| compound | symmetry | functional | rigidity modulus [GPa] | Young's modulus of elasticity [GPa] |
|---|---|---|---|---|
| C2 Co1 Pa1 | No. 129 | r²SCAN | 141 | 358 |
| H1 Mg1 Pt1 | No. 123 | r²SCAN | 45 | 119 |
| Al2 Ba1 Sb4 | No. 12 | r2SCAN+rVV10 | 17 | 41 |
| Ba1 Pt1 | No. 194 | r2SCAN+rVV10 | 20 | 53 |